HSE predicts that Gd2S3-type Y₂O₃ (under 7.5 GPa pressure) has a maximum distance from O to its first-shell neighbors of 2.582 angstrom and a volume strain εV of -4.340 %.
r²SCAN gives y-Y₂Si₂O₇ (biaxial ε∥ = -0.5%, (010) plane) a maximum distance from O to its first-shell neighbors of 1.677 angstrom and an out-of-plane strain ε⊥ for the (010) orientation of 0.408 %.
HSE gives NaAs₃O₄I₂ (Amm2) (under 2 GPa pressure) a maximum distance from O to its first-shell neighbors of 2.062 angstrom and a volume strain εV of -5.240 %.
HSE06+D3 gives N2O (Pnma) (at 2 GPa) a maximum distance from O to its first-shell neighbors of 1.186 angstrom and a volume strain εV of -15.95 %.
r²SCAN predicts that CaCu₃O₄ (Cmmm) has a maximum distance from O to its first-shell neighbors of 1.933 angstrom.
GGA-PBEsol predicts that Ge2N2O (Imm2) (+2% biaxial strain in the (100) plane) has a maximum distance from O to its first-shell neighbors of 1.773 angstrom and an out-of-plane strain ε⊥ for the (100) orientation of -0.275 %.
r2SCAN+D3(BJ) gives C₇H₁₀O₅ (P2₁) (under 3 GPa pressure) a maximum distance from O to its first-shell neighbors of 1.472 angstrom and a volume strain εV of -12.98 %.
HSE06+D3 gives CO (Pnma) a maximum distance from O to its first-shell neighbors of 1.131 angstrom.
HSE predicts that Ca3WO6 (P21/c) (at 1.5 GPa) has a maximum distance from O to its first-shell neighbors of 1.928 angstrom and a volume strain εV of -1.124 %.
r²SCAN gives BaIrO2 (Cmcm) a maximum distance from O to its first-shell neighbors of 2.029 angstrom.
HSE gives La₄PtO₈ (Cmmm) a maximum distance from O to its first-shell neighbors of 2.184 angstrom.
r2SCAN+D3(BJ) predicts that AgS2TaO7 (Cmcm) (-1.6% biaxial strain in the (100) plane) has a maximum distance from O to its first-shell neighbors of 1.917 angstrom.